crystal	symmetry	system	method	remark	result
bare, unpassivated (001) surface of the monoclinic polymorph of HfO<sub>2</sub>	-	surface Hf atom (bonded to 4 O, and to O of the adsorbate; 0.8 Å below the adsorbate-free surface's top heavy atom) beside reacted iPrOH (split into C3H7O (on Hf) and H (on O)), coverage 0.95 per nm²	r2SCAN+rVV10	the surface is metastable, as it has a lower form; other products may be lower	smallest bond length d(Hf–O) 1.93 Å; longest Hf–O bond length 2.26 Å; substrate–adsorbate bond distance d(Hf–O) 1.96 Å
cubic SrTiO<sub>3</sub>	Pm-3m, cubic	gold replacing strontium	r²SCAN	-	nearest-neighbour Au–O distance, charge state +3 2.02 Å; displacement of Au from the lattice site in charge state +3 0.65 Å; nearest-neighbour Au–O distance, charge state +2 2.04 Å; displacement of Au from the lattice site in charge state +2 0.90 Å; nearest-neighbour Au–O distance, charge state +1 2.00 Å; displacement of Au from the lattice site in charge state +1 1.39 Å
indium zinc oxide (amorphous, 2 In per 1 Zn)	-	Zn atom (bonded to 4 O at 1.93 to 2.07 Å), defect-free, quenched sample 3	r²SCAN	such values missed their lab check; a learned potential made the glass	⁶⁷Zn NMR quadrupolar coupling parameter C_Q 26.3 MHz; EFG asymmetry parameter η 0.06
the reaction Ti(CH3)Cl3* + Si* → Ti(CH3)Cl2* + SiCl* on Si/Ti-terminated C54-TiSi2(131) (axes a < b < c)	-	-	rev-vdW-DF2	the barrier may be too low, as DFT didn't follow the whole path	titanium-chlorine distance in the activated complex (bond being broken) 3.22 Å; forming Cl-Si bond distance at the TS 2.44 Å; absolute value of the transition-state imaginary frequency, frozen slab 62 cm⁻¹; Bader charge on the adsorbate in the transition state (net) -0.48 e; ZPE correction to the forward barrier -0.03 eV
decomposition of CHNH* to CH* + NH* on Al(CH<sub>3</sub>)-covered Al/Ni-terminated NiAl(110) at 5.3 Al(CH<sub>3</sub>)/nm²	-	0.94 nm² cell	rev-vdW-DF2	not checked against measurements; an adsorbed state may be short-lived	reaction energy with each species adsorbed separately -0.03 eV
prereaction complex for gas-phase formation of Nb(OOH)I<sub>4</sub> and HI from NbI<sub>5</sub> and H<sub>2</sub>O<sub>2</sub> by protonolysis	-	singlet	ωB97M-V//ωB97X-D3(BJ)	not checked against measurements	enthalpy relative to the separated reactants at 298 K -57.5 kJ/mol
short-circuited SrIrO<sub>3</sub>(001)/wurtzite GaN(0001)/SrIrO<sub>3</sub>(001) capacitor with IrO<sub>2</sub>-terminated electrodes	-	8 cation planes thick, cubic perovskite SrIrO3 strained to fit the film, single domain, planes counted from the interface that the polarization points away from	r2SCAN+rVV10	not checked against measurements; an electrode reconstructed; an interface reacted	out-of-plane component of the cation–anion relative polar displacement for cation layer 7 0.64 Å; out-of-plane component of the cation–anion relative polar displacement for cation layer 8 0.64 Å
N substituting for O near the interface of SiO<sub>2</sub> on Si<sub>3</sub>N<sub>4</sub>	-	0.3 Å into the amorphous SiO2 from interface 2, at a site bonded to 2 Si	HSE06	one site in one model	net spin moment, q = +1 0.00 μB; shortest bond length of the N atom, to O, charge state +1 1.457 Å; IAO-based partial atomic charge on N at total charge +1 -0.66 e
SiH<sub>4</sub>* → SiH<sub>3</sub>* + H* on Si-terminated IrSi(011) (b < a < c) with 8.9 Cl nm⁻² preadsorbed	-	1.57 nm² cell	harmonic transition-state theory on rev-vdW-DF2	this method missed its lab check on clean surfaces' barriers; any barrier to entering the layer is left out	log10 of the reactive sticking coefficient at 300 °C, neglecting site blocking by the layer -5.2
sapphire (Al<sub>2</sub>O<sub>3</sub>)	-	complex formed by carbon replacing aluminum and lanthanum replacing aluminum, charge 0, spin 1/2, about C1 symmetry, nucleus: C with 3 O at 1.34 to 1.42 Å, part of the defect and with the most spin	r2SCAN on HSE06 geometries	in a test radical the isotropic part was over 25% off the all-electron value	isotropic ¹³C hyperfine coupling constant 729 MHz; dipolar part of the ¹³C hyperfine interaction, (A∥ − A<sub>iso</sub>)/2 76.1 MHz
MgZnSe<sub>2</sub>	P-4m2, tetragonal	copper replacing zinc, an ordered alloy	r2SCAN+rVV10	-	QTAIM charge of the Cu atom with the defect in the +1 charge state 0.61 e; QTAIM charge of the Cu atom with the defect in the 0 charge state 0.59 e; QTAIM charge of the Cu atom with the defect in the -1 charge state 0.41 e
reaction MoBr<sub>4</sub>* + Si* → MoBr<sub>3</sub>* + SiBr* on Si-terminated Mo<sub>3</sub>Si(110) precovered with 17.7 Si per nm²	-	1.35 nm² cell	harmonic transition-state theory on optB88-vdW//rev-vdW-DF2	the same calculation in rev-vdW-DF2 missed its lab check on clean surfaces' barriers; the surface itself rearranges; an adsorbed state may be short-lived; the barrier may be too high, as the path starts above the reactants' lowest state; the search may have missed a lower arrangement of the layer; a lower path, on which other bonds change too, may exist; the barrier may be too low, as DFT didn't follow the whole path; DFT didn't follow the whole path	log10 of the site-normalized backward rate constant in s⁻¹ at unit coverages, 300 °C -7.7
the reaction Cu(hfac)(cod)(g) + Al(CH3CH(CH2)CH3)3(g) → CuAl(s) + cod(g) + 1/3 CH3C(CH2)CH3(g) + 14/3 CH2CCH2(g) + 5/3 CO(g) + 1/3 H2O(g) + 6 HF(g)	-	cod: 1,5-cyclooctadiene, hfac: hexafluoroacetylacetonate	r2SCAN+rVV10//rev-vdW-DF2	this method missed its lab check, putting depositions too far uphill	electronic contribution to the reaction energy 10.87 eV; reaction free energy at 200 °C with each gas at 1 bar 0.80 eV; reaction free energy at 300 °C with each gas at 1 bar -1.08 eV; reaction free energy at 400 °C with each gas at 1 bar -2.96 eV
indium gallium oxide (amorphous, 1 In per 2 Ga)	-	O atom (neighbours Ga at 1.88 Å (which has 4 O), Ga at 1.88 Å (5 O), In at 2.20 Å (5 O); 2.26 Å from the defect) at an O vacancy (charge +2; the missing O was bonded to 2 In and 2 Ga; nearest metals In at 2.0 Å, Ga at 2.3 Å, Ga at 2.4 Å, In at 2.5 Å and In at 3.5 Å)	r2SCAN ΔSCF	not checked against measurements; a learned potential made the glass; without the cell's charged background, about 0.2 eV higher per unit of positive charge	O 1s BE shift vs. mean O BE of the defect-free film 0.19 eV
hydroxylated ZnO(10-10) surface of wurtzite with 3.0 terminal OH, 3.0 bridging OH and 3.0 H<sub>2</sub>O molecules per nm²	-	surface O atom (bonded to 3 Zn, and to Zn of the adsorbate; 1.6 Å below the adsorbate-free surface's top heavy atom) beside the adsorbed product of the step O-H* + ZnEt2 → O-ZnEt* + C2H6, coverage 0.75 per nm²	r2SCAN on r2SCAN+rVV10 geometries	the product may have lower forms	atoms-in-molecules (AIM) charge on O in the ground state -1.27 e; O Bader charge (core-hole state, incl. hole charge) -0.81 e
HfZrO4	Pc	F on O's site next to Ti on Hf's site, polar orthorhombic phase, Hf and Zr in alternate (001) planes, charge -1, spin 1, on the O site with 2 Hf and 1 Zr at a mean 2.11 Å, about C1 symmetry, nucleus: O with 1 Hf at 2.10 Å, 2 Zr at 2.13 to 2.18 Å and 1 Ti at 2.20 Å, 2.2 Å from the atom with the most spin	DD-PBE0 on HSE06 geometries	the sign means little, as η is near 1	¹⁷O NQCC 0.92 MHz
the first transition state in the aqueous cleavage of the Si-N bond of Si(NHSiH3)(NH2)2-NHSiH3 (a cluster model of silicon nitride) by HF with H3PO4	-	3 further explicit waters, etchant at 1 mol/L, its parts already together, associative path; at this point: Si-F forms	B3LYP-D4/C-PCM	-	r(Si–N_leaving) 1.682 Å; modulus of the imaginary frequency ω<sub>i</sub> 90 cm⁻¹; d(Si–F) of the forming bond 2.496 Å; ∠(forming bond, bond to LG) 76 degrees
solid Al2Cu2(OiPr)10	-	molecular crystal, space group P21/c, 2 formula units per primitive cell, an ordered model of a disordered crystal	rev-vdW-DF2	-	mean Al-O bond length 1.771 Å; mean Cu-O bond length 1.958 Å; mean bridged Cu-Cu distance 2.963 Å; min. intermol. O-H dist. 2.44 Å; minimum intermolecular H–H distance 2.20 Å; min. intermol. C-H dist. 2.87 Å
4H-SiC	-	complex formed by aluminum replacing silicon and boron replacing carbon, in its lowest form at each charge	DD-r2SCAN	not checked against measurements	minimum principal component of the elastic dipole tensor for q = 0 (positive = expansive) 2.7 eV; intermediate principal elastic dipole component, charge 0 (sign convention: positive = expansive) 16.3 eV; largest principal value of the elastic dipole tensor in charge state 0 (positive for lattice expansion) 17.2 eV
aqueous etch step in which the Si-O bond of the Ga-silicate cluster SiF<sub>3</sub>-OGa(OH)<sub>2</sub>(H<sub>2</sub>O) is acid-hydrolyzed with H<sub>3</sub>O⁺	-	3 further explicit waters, etchant at 1 mol/L, associative path	ωB97M-V/C-PCM//B3LYP-D4	this method missed its lab check; the metal has fewer neighbors than in many solids, so may react far more easily than its film; the metal may hold too few waters; forms with a further bridge, which can be much lower, were left out	Δ‡G at 25 °C (greatest increase from the reactants or any preceding local minimum) 36.1 kJ/mol; base-10 logarithm of the per-bond Eyring rate in s⁻¹ at 25 °C and an etchant concentration of 1 mol L⁻¹ 6.5
wet-chemical Ge-Si bond oxidation in SiGe (GeH(OH)<sub>2</sub>-SiH<sub>3</sub> cluster) by aqueous H<sub>2</sub>O<sub>2</sub> containing HCl	-	3 further explicit waters, etchant at 1 mol/L, its parts already together, multistep oxidation	ωB97M-V/SMD//B3LYP-D4	this method missed its lab check; ωB97M-V's barriers for Ge and SiGe are far above those from measured etch rates	Δ‡G at 25 °C (greatest increase from the reactants or any preceding local minimum) 58.9 kJ/mol; log10 k (Eyring, per bond, k in s⁻¹, 25 °C, 1 M preassociated etchant) 2.5
diamond-cubic Ge	-	complex formed by an indium substitutional and a phosphorus substitutional, at the measured lattice, charge 0, atom: In with 1 P at 2.56 Å and 3 Ge at 2.56 Å, part of the defect	r2SCAN ΔSCF	such values missed their lab check, which had only other elements; one k-point can split like atoms by about 0.3 eV	In 3d XPS chemical shift vs. In on the Ge site (q = -1) 0.53 eV; initial-state In 3d binding-energy shift with respect to the In_Ge defect with charge -1 0.47 eV; final-state relaxation contribution to the In 3d BE shift (reference: In on the Ge sublattice at charge -1) 0.06 eV
clean β-Si<sub>3</sub>N<sub>4</sub>(0001) surface	-	surface N atom (bonded to 2 Si, and to C of the adsorbate; 0.2 Å below the adsorbate-free surface's top heavy atom) beside reacted dicobalt hexacarbonyl tert-butylacetylene (split into C12H9Co2O6 (on N and Si) and H (on N)), coverage 0.67 per nm²	r2SCAN+rVV10	the surface is metastable, as it has a lower form; other products may be lower	smallest bond length d(N–Si) 1.76 Å; longest N–Si bond length 1.82 Å; substrate–adsorbate bond distance d(N–C) 1.36 Å
two parallel MoSi<sub>2</sub>N<sub>4</sub> layers sliding from AbBcBbA BcCaCcB to AbBcBbA CaAbAaC registry	-	at +4% biaxial strain, sites lettered from the bottom, anions in capitals	HSE06-D3(BJ) on r2SCAN+rVV10 geometries	not checked against measurements	change in the electrostatic potential step (top vacuum minus bottom vacuum) -389.8 mV; switchable vertical polarization in 2D (half the absolute difference in areal dipole density between the two states) 1.726 pC/m